DFT results

Q: What does r2SCAN+U+rVV10 give for titanium monofluoride (space group P3m1)?
A: The nearest-neighbour bond length d(Ti–F) is 2.10 Å.

Q: What does r2SCAN+U give for CrTiO4 (space group P21/c)?
A: The nearest-neighbour bond length d(Cr–O) is 1.89 Å and the nearest-neighbour bond length d(Ti–O) is 1.94 Å.

Q: What does DFT-r2SCAN give for Pd₃Bi₂Sb (space group Cmcm)?
A: The nearest-neighbour bond length d(Pd–Sb) is 2.73 Å and the nearest-neighbour bond length d(Pd–Bi) is 2.86 Å.

Q: What does DFT-r2SCAN give for SrCaGe2N4 (space group I-4)?
A: The nearest-neighbour bond length d(Ge–N) is 1.87 Å, the nearest-neighbour bond length d(Ca–N) is 2.46 Å and the nearest-neighbour bond length d(Sr–N) is 2.55 Å.

Task: estimate the DFT-r2SCAN result for Ni₂PdPtTe₆ (space group R3).
Answer: nearest-neighbour bond length d(Ni–Te) 2.59 Å, nearest-neighbour bond length d(Pt–Te) 2.69 Å and nearest-neighbour bond length d(Pd–Te) 2.70 Å

Task: estimate the r2SCAN+rVV10 result for Hf₄Te₅S (space group C2/m).
Answer: nearest-neighbour bond length d(Hf–S) 2.47 Å and nearest-neighbour bond length d(Hf–Te) 2.84 Å

Task: estimate the DFT-r2SCAN result for Hf6MoIn5 (space group Cmmm).
Answer: nearest-neighbour bond length d(Hf–In) 2.93 Å and nearest-neighbour bond length d(Hf–Mo) 2.94 Å

Task: estimate the DFT-r2SCAN result for 3R-CaGe2 (space group R-3m).
Answer: NN Ge–Ge separation 2.54 Å and nearest-neighbour bond length d(Ca–Ge) 3.09 Å

Task: estimate the r2SCAN+rVV10 result for Ag2ZnAuCl6 (space group P1).
Answer: nearest-neighbour bond length d(Zn–Cl) 2.24 Å, nearest-neighbour bond length d(Au–Cl) 2.41 Å and nearest-neighbour bond length d(Ag–Cl) 2.50 Å

Q: What does DFT-r2SCAN give for Sc₆P₂N (space group P2₁/c)?
A: The nearest-neighbour bond length d(Sc–N) is 2.22 Å and the nearest-neighbour bond length d(Sc–P) is 2.63 Å.

Q: What does r2SCAN+rVV10 give for C₁₆H₁₄N₄O₅ (space group P1̄)?
A: The nearest-neighbour bond length d(H–O) is 0.99 Å, the nearest-neighbour bond length d(H–N) is 1.02 Å, the nearest-neighbour bond length d(C–H) is 1.08 Å, the nearest-neighbour bond length d(C–O) is 1.22 Å, the nearest-neighbour bond length d(C–N) is 1.32 Å and the NN C–C separation is 1.38 Å.

Q: What does r2SCAN+rVV10 give for BaMg₂Bi₂ (space group P3̄m1)?
A: The nearest-neighbour bond length d(Mg–Bi) is 2.95 Å and the nearest-neighbour bond length d(Ba–Bi) is 3.56 Å.

Q: What does DFT-r2SCAN give for Sc₆C₂Bi₃ (space group I4/mmm)?
A: The nearest-neighbour bond length d(Sc–C) is 2.10 Å and the nearest-neighbour bond length d(Sc–Bi) is 3.05 Å.

Q: What does DFT-r2SCAN give for La₃Ir₂ (space group R3̄c)?
A: The nearest-neighbour bond length d(La–Ir) is 2.91 Å.

Q: What does r2SCAN+rVV10 give for Na3Sr3SbAs2 (space group P-62m)?
A: The nearest-neighbour bond length d(Na–As) is 3.02 Å, the nearest-neighbour bond length d(Na–Sb) is 3.06 Å and the nearest-neighbour bond length d(Sr–As) is 3.31 Å.

Q: What does DFT-r2SCAN give for calcite CaCO3 (space group R-3c)?
A: The nearest-neighbour bond length d(C–O) is 1.29 Å and the nearest-neighbour bond length d(Ca–O) is 2.36 Å.

Task: estimate the DFT-r2SCAN result for Zn₄Ga (space group R3̄m).
Answer: NN Zn–Zn separation 2.65 Å and nearest-neighbour bond length d(Zn–Ga) 2.72 Å

Q: What does DFT-r2SCAN give for Y₄ScIn₅ (space group P4/mmm)?
A: The nearest-neighbour bond length d(Sc–In) is 3.08 Å and the nearest-neighbour bond length d(Y–In) is 3.25 Å.

Q: What does DFT-r2SCAN give for Ag5Zn4Ga2 (space group C2/m)?
A: The nearest-neighbour bond length d(Ag–Zn) is 2.73 Å, the nearest-neighbour bond length d(Ag–Ga) is 2.74 Å and the nearest-neighbour bond length d(Zn–Ga) is 2.76 Å.

Task: estimate the DFT-r2SCAN result for La2RhIr3Si4 (space group P-4m2).
Answer: nearest-neighbour bond length d(Ir–Si) 2.45 Å, nearest-neighbour bond length d(Rh–Si) 2.45 Å and nearest-neighbour bond length d(La–Ir) 3.20 Å

Q: What does r2SCAN+U give for NiInO₃ (space group R3c)?
A: The nearest-neighbour bond length d(Ni–O) is 1.96 Å and the nearest-neighbour bond length d(In–O) is 2.11 Å.

Q: What does r2SCAN+rVV10 give for Ba3Sb2S7 (space group C2/c)?
A: The NN S–S separation is 2.08 Å, the nearest-neighbour bond length d(Sb–S) is 2.39 Å and the nearest-neighbour bond length d(Ba–S) is 3.15 Å.

Q: What does DFT-r2SCAN give for Fe₅As (space group C2/m)?
A: The NN Fe–Fe separation is 2.48 Å and the nearest-neighbour bond length d(Fe–As) is 2.54 Å.

Q: What does r2SCAN+rVV10 give for Cs₂PbCdBr₆ (space group Fm3̄m)?
A: The nearest-neighbour bond length d(Cd–Br) is 2.74 Å, the nearest-neighbour bond length d(Pb–Br) is 2.94 Å and the nearest-neighbour bond length d(Cs–Br) is 4.02 Å.

Task: estimate the DFT-r2SCAN result for Sr₃Au₂Sn₄ (space group C2/m).
Answer: nearest-neighbour bond length d(Au–Sn) 2.74 Å and nearest-neighbour bond length d(Sr–Sn) 3.36 Å

Task: estimate the DFT-r2SCAN result for RbZn₄SbO₇ (space group P6₃mc).
Answer: nearest-neighbour bond length d(Zn–O) 1.91 Å, nearest-neighbour bond length d(Sb–O) 2.01 Å and nearest-neighbour bond length d(Rb–O) 3.06 Å

Task: estimate the r2SCAN+U result for Cu₄PtO₅ (space group P2/m).
Answer: nearest-neighbour bond length d(Cu–O) 1.93 Å and nearest-neighbour bond length d(Pt–O) 2.01 Å

Q: What does DFT-r2SCAN give for Rb₂RuTe₃O₁₂ (space group R3̄m)?
A: The nearest-neighbour bond length d(Te–O) is 1.89 Å, the nearest-neighbour bond length d(Ru–O) is 1.97 Å and the nearest-neighbour bond length d(Rb–O) is 3.01 Å.

Q: What does DFT-r2SCAN give for Ti4RhIr3 (space group I4/mmm)?
A: The nearest-neighbour bond length d(Ti–Ir) is 2.68 Å and the nearest-neighbour bond length d(Ti–Rh) is 2.69 Å.

Q: What does r2SCAN+rVV10 give for PmBr₂F (space group R3m)?
A: The nearest-neighbour bond length d(Pm–F) is 2.35 Å and the nearest-neighbour bond length d(Pm–Br) is 3.05 Å.

Task: estimate the DFT-r2SCAN result for Mg2InN (space group Cmcm).
Answer: nearest-neighbour bond length d(Mg–N) 2.09 Å and NN In–In separation 2.87 Å

Task: estimate the r2SCAN+rVV10 result for Rb₃ThPu₂Se₆ (space group C2/m).
Answer: nearest-neighbour bond length d(Th–Se) 2.93 Å, nearest-neighbour bond length d(Pu–Se) 2.99 Å and nearest-neighbour bond length d(Rb–Se) 3.42 Å